Calculated properties

CsSbTe$_3$ (space group P2$_1$/c, no. 14) was studied in r2SCAN+rVV10 (remark: the crystal is unstable), where its energy release (−ΔE) on reactive uptake of O$_2$ equals 5.04 eV per molecule.

Within r2SCAN+U+rVV10, Co2TiI7 (space group C2/m) is found to have a V/N of 33.4 Å³/atom.

CoPS (space group Pca21) was studied in DFT-PBE, where its formation enthalpy equals -0.59 eV per atom.

Within DFT-r2SCAN, TaIr$_7$ (space group Fmmm, no. 69) is found to have a compression modulus of 357 GPa.

Within DFT-r2SCAN, CaMnNi$_2$P$_2$ (space group P-3m1, no. 164) is found to have a formation enthalpy of -0.82 eV per atom.

Within DFT-r2SCAN, BaMn$_2$Sb$_2$ (space group I4/mmm, no. 139) is found to have a current spin polarization along the optimal direction of 0.0 %, a maximum altermagnetic spin splitting of 0.00 eV and an average altermagnetic spin splitting of 0.000 eV.

Within derived from the RPA on formation and cohesion (on PBEsol's orbitals), CaNbN2 (space group R-3m) is found to have a RPA formation energy per N atom of -2.38 eV.

Within DFT-r2SCAN, Ba$_3$Hg$_2$Cd$_6$Zn$_4$ (space group I4/mmm, no. 139) is found to have a crystallographic density D$_x$ of 7.43 g/cm3, a decomposition energy (negative if stable) of 41 meV per atom, a cohesive energy E$_c$ of 1.59 eV per atom and a total density of states (TDOS) at E$_F$ of 0.65 per eV per atom.

Within r2SCAN+D4, arsenic trifluoride (space group Pna2$_1$, no. 33) is found to have a net spin moment of 0.00 μB per atom.

Within r2SCAN+rVV10, K$_3$Si$_5$B$_{11}$ (space group Cm, no. 8) is found to have a formation enthalpy of -0.02 eV per atom.

Within r2SCAN+U, ScMoO$_3$ (space group R3c, no. 161) is found to have a crystallographic density D$_x$ of 5.27 g/cm3.

KTl$_3$Br$_4$ (space group Pm-3m, no. 221) was studied in r2SCAN+rVV10, where its formation enthalpy equals -1.19 eV per atom.

Sr$_2$LaTa$_3$O$_{11}$ (space group Immm, no. 71) was studied in DFT-r2SCAN, where its net spin moment equals 0.00 μB per atom.

Cs$_3$RbTe (space group Pm-3m, no. 221) (no spin) was studied in DFT-PBE, where its V/N equals 86.4 Å³/atom.

ZrW$_4$C$_5$ (space group P6$_3$/mmc, no. 194) was studied in DFT-PBE, where its formation enthalpy equals -0.10 eV per atom.

Within HSE06 with spin-orbit coupling, CdInAsS (space group P3m1) is found to have a calculated band gap of 0.83 eV.

Within r2SCAN+rVV10, diamminenickel(II) iodide (space group P2/m, no. 10) is found to have a formation enthalpy of -0.46 eV per atom. When Ni(NH3)2I2 (phase not stated) is measured, the formation enthalpy is -350 kJ/mol, or -0.33 eV/atom (single crystal).

Within DFT-r2SCAN, Mn3PbN (space group Pm-3m) is found to have a net spin moment of 0.76 μB per atom.

Li$_7$Ni$_2$N$_3$ (space group P6/mmm, no. 191) was studied in DFT-r2SCAN, where its formation enthalpy equals -0.42 eV per atom.

Within a study of an altermagnet's splitting in HSE06 (with r2SCAN's k-mesh correction), Rb$_2$Cu$_3$AlF$_{12}$ (space group C2, no. 5) (remark: from a coarse k-mesh) is found to have a HSE06-calculated average altermagnetic (AM) splitting of opposite-spin bands of 0.102 eV.

AgMnCl$_4$ (space group R-3, no. 148) was studied in r2SCAN+U, where its calculated band gap equals 0.14 eV.

Within PBE0, LaMgAuSb$_2$ (space group P3m1, no. 156) is found to have a calculated direct band gap of 1.53 eV and a crystallographic density D$_x$ of 7.20 g/cm3.

Within DFT-PBEsol, Ca$_2$O$_3$(BrO$_3$)$_3$ (space group P1, no. 1) is found to have a formation enthalpy of -0.73 eV per atom.

CaGdAgF$_6$ (space group P-6, no. 174) was studied in DFT-r2SCAN (remark: the magnetic order is undecided), where its largest atomic magnetic moment equals 6.88 Bohr magnetons, its net magnetization equals 0.00 T and its energy gain of the FM state over the most stable alternative spin configuration equals 0.0 meV per magnetic atom.

LiSrSeF (space group P4/nmm, no. 129) was studied in HSEsol, where its calculated band gap equals 4.05 eV.

Rb$_2$PdTeO$_5$ (space group P2$_1$/m, no. 11) was studied in DFT-PBE, where its calculated band gap equals 1.80 eV.

Within DFT-PBE, La$_2$Cr$_3$Au$_9$ (space group P-4m2, no. 115) is found to have a V/N of 19.8 Å³/atom.

Within DFT-r2SCAN, BaReO$_3$ (space group P6$_3$/mmc, no. 194) is found to have a calculated direct band gap of 1.47 eV.

magnesium hafnate (space group R3c, no. 161) was studied in DFT-PBE, where its crystallographic density D$_x$ equals 7.13 g/cm3, its decomposition energy (negative if stable) equals 18 meV per atom and its cohesive energy E$_c$ equals 6.59 eV per atom.

KAuS$_2$ (space group C2/m, no. 12) was studied in HSEsol, where its net spin moment equals 0.00 μB per atom.

Within DFT-r2SCAN, Li$_3$CuMn$_2$Te$_4$ (space group P-42m, no. 111) is found to have a crystallographic density D$_x$ of 4.58 g/cm3, a decomposition energy (negative if stable) of 96 meV per atom and a cohesive energy E$_c$ of 3.10 eV per atom.

LuMo$_6$AsS$_7$ (space group P1, no. 1) was studied in DFT-r2SCAN, where its V/N equals 20.0 Å³/atom.